Computed values

crystal & system & method & remark & orientationally averaged ε_∞ \\
\hline
tetragonal (P42/nmc) HfO2 with Zr on 75% of the cation sites, with the dopants filling adjacent cation planes in turn, normal to the polar phase's a axis & stress-free, Zr24Hf8O64 cell & r2SCAN & not checked against measurements & 4.99 \\
polar orthorhombic (Pca21) ZrO2 with La on 6.25% of the cation sites, Ga on 6.25% of the cation sites and compensating vacancies on 3.12% of the O sites & stress-free, one quasi-random Zr28La2Ga2O62 cell & r2SCAN+rVV10 & not checked against measurements; the polar phase is strongly distorted & 4.91 \\
Mo-doped t-HfO2 (P42/nmc) with 12.5% of cation sites substituted and 6.25% of cation sites vacant for charge compensation & stress-free, one quasi-random Hf26Mo4O64 cell & r2SCAN & not checked against measurements; the tetragonal cell is distorted, and is tetragonal only on average & 4.90 \\
polar orthorhombic HfO2 (space group 29) with cation-site Dy at 12.5% and compensating O vacancies on 3.12% of the O sublattice & stress-free, one quasi-random Hf28Dy4O62 cell & r2SCAN & not checked against measurements & 4.58 \\
P42/nmc-phase ZrO2 whose cation sites are 12.5% Al and whose O sites are 3.12% vacant, the vacancies compensating the dopant & stress-free, one quasi-random Zr28Al4O62 cell & r2SCAN+rVV10 & not checked against measurements; the tetragonal cell is distorted, and is tetragonal only on average & 4.83 \\
monoclinic (P21/c) ZrO2 with Yb on 12.5% of the cation sites and compensating vacancies on 3.12% of the O sites & stress-free, one quasi-random Zr28Yb4O62 cell & r2SCAN+rVV10 & not checked against measurements & 4.72 \\
polar Pca2₁ Hf0.5Zr0.5O2 with cation-site fractions of 12.5% In and 12.5% Ta & stress-free, one quasi-random Hf12Zr12In4Ta4O64 cell & PBEsol & not checked against measurements & 5.41 \\
tetragonal (P42/nmc) ZrO2 with Al on 18.8% of the cation sites and compensating vacancies on 4.69% of the O sites & stress-free, one quasi-random Zr26Al6O61 cell & r2SCAN+rVV10 & not checked against measurements; the tetragonal cell is distorted, and is tetragonal only on average & 4.66 \\
tetragonal (P42/nmc) HfO2 with Mn on 3.12% of the cation sites and compensating vacancies on 1.56% of the O sites & stress-free, one quasi-random Hf31MnO63 cell & PBEsol & not checked against measurements; the tetragonal cell is distorted, and is tetragonal only on average; the cell is held, and may deform if free & 5.14 \\
titanium-doped tetragonal-phase ZrO2 (P42/nmc), doping level 12.5% of cation sites & clamped to the polar phase's (111) plane at -2% biaxial strain, in its own lowest orientation, one quasi-random Zr28Ti4O64 cell & LDA & not checked against measurements; the tetragonal cell is distorted, and is tetragonal only on average & 5.72 \\
HfO2:Zr (Pca2₁, Zr on 50% of cation sites) & stress-free, one quasi-random Hf16Zr16O64 cell & HSE06 & not checked against measurements & 4.56 \\
indium and tantalum co-doped tetragonal-phase ZrO2 (P42/nmc), at 6.25% and 6.25% of cation sites, respectively & stress-free, one quasi-random Zr28In2Ta2O64 cell & LDA & not checked against measurements & 5.58 \\
P42/nmc-phase Hf0.5Zr0.5O2 whose cation sites are 12.5% Gd and whose O sites are 3.12% vacant, the vacancies compensating the dopant & clamped to the polar phase's (001) plane at +2% biaxial strain, in its own lowest orientation, one quasi-random Hf14Zr14Gd4O62 cell & LDA & not checked against measurements; the tetragonal cell is distorted, and is tetragonal only on average & 5.18 \\
ZrO2:Mg (3.12 cat%) in the monoclinic P21/c phase with compensating V_O on 1.56% of sites & stress-free, one quasi-random Zr31MgO63 cell & PBEsol & not checked against measurements & 5.21 \\
tetragonal HfO2 in P42/nmc with non-compensating O vacancies at 3.12% of the O sites & clamped to the polar phase's (111) plane at -2% biaxial strain, in its own lowest orientation, Hf32O62 cell & PBEsol & not checked against measurements; the tetragonal cell is distorted, and is tetragonal only on average & 5.41 \\
tetragonal P42/nmc phase of ZrO2 with La (3.12% of cation sites) and Ga (3.12% of cation sites), charge-balanced by vacancies on 1.56% of the O sublattice & stress-free, one quasi-random Zr30LaGaO63 cell & r2SCAN & not checked against measurements & 5.00 \\
tetragonal (P42/nmc) ZrO2 with Ge on 6.25% of the cation sites, the dopants occupying adjacent cation planes in turn, normal to the b axis of the polar phase & stress-free, Zr30Ge2O64 cell & HSE06 & not checked against measurements & 4.70 \\
P42/nmc-phase HfO2 whose cation sites are 6.25% Y and whose O sites are 1.56% vacant, the vacancies compensating the dopant & clamped to the polar phase's (001) plane at +3% biaxial strain, in its own lowest orientation, one quasi-random Hf30Y2O63 cell & r2SCAN & not checked against measurements; the tetragonal cell is distorted, and is tetragonal only on average & 4.46 \\
polar orthorhombic (space group No. 29) ZrO2 co-substituted with Y (12.5% of cation sites) and Ge (6.25% of cation sites) plus compensating O-site vacancies (3.12% of O sites) & stress-free, one quasi-random Zr26Y4Ge2O62 cell & r2SCAN+rVV10 & not checked against measurements; the polar phase is strongly distorted & 4.80 \\
silicon and tin co-doped tetragonal-phase ZrO2 (P42/nmc), at 6.25% and 6.25% of cation sites, respectively & stress-free, one quasi-random Zr28Si2Sn2O64 cell & HSE06 & not checked against measurements; the tetragonal cell is distorted, and is tetragonal only on average; the cell is held, and may deform if free & 4.57 \\
HfO2:Sc (6.25 cat%) in the monoclinic P21/c phase with compensating V_O on 1.56% of sites & stress-free, one quasi-random Hf30Sc2O63 cell & HSE06 & not checked against measurements & 4.23 \\
P42/nmc-phase HfO2 whose cation sites are 3.12% Mg and whose O sites are 1.56% vacant, the vacancies compensating the dopant & clamped to the polar phase's (111) plane at 0% biaxial strain, in its own lowest orientation, one quasi-random Hf31MgO63 cell & r2SCAN+rVV10 & not checked against measurements; the tetragonal cell is distorted, and is tetragonal only on average & 4.67 \\
polar orthorhombic (space group No. 29) HfO2 co-substituted with Al (12.5% of cation sites) and Ti (6.25% of cation sites) plus compensating O-site vacancies (3.12% of O sites) & stress-free, one quasi-random Hf26Al4Ti2O62 cell & r2SCAN & not checked against measurements; the polar phase is strongly distorted & 4.58 \\
Ce-doped o-ZrO2 (Pca2₁) at 12.5% of the cation sites, with the dopants layered in successive adjacent cation planes perpendicular to b & stress-free, Zr28Ce4O64 cell & r2SCAN+rVV10 & not checked against measurements & 5.30 \\
(Sc, Nb) co-doped monoclinic ZrO2 (P21/c) with 12.5% Sc and 12.5% Nb on the cation sites & stress-free, one quasi-random Zr24Sc4Nb4O64 cell & PBEsol & not checked against measurements & 5.49 \\
tetragonal (P42/nmc) Hf0.5Zr0.5O2 with Si on 3.12% of the cation sites and uncompensated vacancies on 1.56% of the O sites & stress-free, one quasi-random Zr16Hf15SiO63 cell & LDA & not checked against measurements & 5.59 \\
tetragonal (P42/nmc) ZrO2 with S on 3.12% of the anion sites & stress-free, Zr32O62S2 cell & PBEsol & not checked against measurements; the tetragonal cell is distorted, and is tetragonal only on average & 5.74 \\
Ce-doped o-HfO2 (Pca2₁) at 6.25% of the cation sites, with the dopants layered in successive adjacent cation planes perpendicular to b & stress-free, Hf30Ce2O64 cell & LDA & not checked against measurements & 5.34 \\
tetragonal (P42/nmc) Hf0.5Zr0.5O2 with Si on 6.25% of the cation sites & clamped to the polar phase's (001) plane at -1% biaxial strain, in its own lowest orientation, one quasi-random Hf15Zr15Si2O64 cell & r2SCAN & not checked against measurements; the tetragonal cell is distorted, and is tetragonal only on average & 4.76 \\
P42/nmc-phase ZrO2 (tetragonal) & clamped to the polar phase's (111) plane at +2% biaxial strain, in its own lowest orientation & LDA & not checked against measurements & 5.54 \\
polar Pca2₁ ZrO2 with cation-site fractions of 3.12% Ca and 3.12% Mo & stress-free, one quasi-random Zr30CaMoO64 cell & LDA & not checked against measurements & 5.61 \\
cerium-doped tetragonal-phase Hf0.5Zr0.5O2 (P42/nmc), doping level 37.5% of cation sites & stress-free, one quasi-random Ce12Hf10Zr10O64 cell & PBEsol & not checked against measurements & 6.38 \\